compound  space group  system  method  remark  result
SrRu2As2  I4/mmm  (100) surface, 4.2 Å film  PBEsol  doubtful  mean density of states in a window of roughly ±0.2 eV centred on EF 0.727 states/eV per atom
WPSb  Cmc21  (010) surface, 12.1 Å film  LDA  -  work function φ 4.81 eV